DFT results

r2SCAN+rVV10 predicts that Cu4Pt (space group I4/m) has a formation energy from the elements of -0.1 eV per atom.
DFT-PBEsol predicts that SnPb2STe2 (space group P3m1) has a formation energy from the elements of -0.4 eV per atom.
DFT-r2SCAN predicts that Y2Ga2AlN5 (space group R-3m) has a formation energy from the elements of -1.0 eV per atom.
optB88-vdW gives orthorhombic zinc silicon nitride (space group Pna21) (remark: doubtful: it includes the strain energy of another functional's geometry) a formation energy from the elements of -1.1 eV per atom.
DFT-r2SCAN gives Cd2Hg4TeS3Se2 (space group P1) a formation energy from the elements of -0.4 eV per atom.
DFT (LDA) gives BiCdCaK2Sb (space group I212121) (remark: doubtful: it includes the strain energy of another functional's geometry) a formation energy from the elements of -0.6 eV per atom.
rSCAN predicts that D022 tantalum trialuminide has a formation energy from the elements of -0.4 eV per atom. Measurements on TaAl3 (I4/mmm) find a formation enthalpy of -0.283 eV/atom (298 K).
LAK gives RuCrZrV (space group P4mm) (remark: doubtful: it includes the strain energy of another functional's geometry) a formation energy from the elements of -0.1 eV per atom.